Calculated properties

| Formula | Case | Theory | Remark | Result |
|---|---|---|---|---|
| amorphous InGaZnO_x (In/Ga/Zn molar ratio 2/1/1) | Ga atom (bonded to 5 O at 1.85 to 2.32 Å), pristine structure from quench run 1 | LAK on r2SCAN geometries | such values missed their lab check; a learned potential made the glass | NQCC C_Q for Ga-71 -18.5 MHz |
| amorphous InGaZnO4 of low density (5.53 g/cm³) | Ga atom (bonded to 4 O at 1.82 to 1.89 Å) (the lower in coupling of 2 such), defect-free, quenched sample 6 | LAK on r2SCAN geometries | such values missed their lab check; a learned potential made the glass; the sign means little, as η is near 1 | NQCC C_Q for Ga-71 13.9 MHz |
| amorphous In-Ga oxide (In:Ga = 3:1) | Ga atom (bonded to 4 O at 1.84 to 1.88 Å), defect-free, quenched sample 4 | LAK on r2SCAN geometries | such values missed their lab check; a learned potential made the glass | NQCC C_Q for Ga-71 17.4 MHz |
| amorphous Ga2O3 | Ga atom (bonded to 4 O; 3.81 Å from the defect) at an O vacancy holding one H (charge +1; as H on metal; the missing O was bonded to 3 Ga; nearest metals Ga at 1.7 Å, Ga at 1.8 Å, Ga at 2.4 Å, Ga at 3.0 Å and Ga at 3.1 Å) | HSE06 on r2SCAN geometries | such values missed their lab check; a learned potential made the glass; includes a lasting rearrangement of the glass | NQCC C_Q for Ga-71 -12.4 MHz |
| amorphous ternary oxide containing indium and gallium in a mole ratio of 1 to 1 | Ga atom (neighbours O at 1.81, 1.82 and 1.86 Å; H at 1.58 Å; nearest metal Ga at 2.88 Å; 1.58 Å from the defect) at an O vacancy holding one H (charge -1; as H on metal; the missing O was bonded to 3 In and 1 Ga; nearest metals In at 2.0 Å, Ga at 2.1 Å, In at 2.2 Å, In at 2.4 Å and Ga at 3.2 Å) | r²SCAN | such values missed their lab check; a learned potential made the glass; it may ionize in a larger cell; metals trap two of the electrons, and in HSE06 such forms are almost never as stable as charge +1 | NQCC C_Q for Ga-71 -8.5 MHz; quadrupolar asymmetry 0.42 |
| amorphous InGaZnO_x (In/Ga/Zn molar ratio 1/3/2) | Ga atom (bonded to 4 O; 2.70 Å from the defect) at interstitial H (charge -1; as H on metal; nearest metals In at 1.8 Å, Ga at 2.7 Å, Ga at 2.7 Å, Zn at 2.8 Å and Zn at 2.9 Å) | LAK on r2SCAN geometries | such values missed their lab check; a learned potential made the glass; usually not the lowest form at this charge | NQCC C_Q for Ga-71 -12.5 MHz |
| amorphous InGaZnO_x (In/Ga/Zn molar ratio 1/3/6) | Ga atom (bonded to 4 O at 1.80 to 1.98 Å), pristine structure from quench run 2 | LAK on r2SCAN geometries | such values missed their lab check; a learned potential made the glass | NQCC C_Q for Ga-71 30.4 MHz |
| amorphous InGaZnO_x (In/Ga/Zn molar ratio 2/3/1) | Ga atom (bonded to 5 O; 2.69 Å from the defect) at interstitial H (charge -1; as H on metal; nearest metals Zn at 1.6 Å, Ga at 2.6 Å, Ga at 2.7 Å, Ga at 3.1 Å and Ga at 3.1 Å) | r²SCAN | such values missed their lab check; a learned potential made the glass; usually not the lowest form at this charge | NQCC C_Q for Ga-71 -17.4 MHz; quadrupolar asymmetry 0.46 |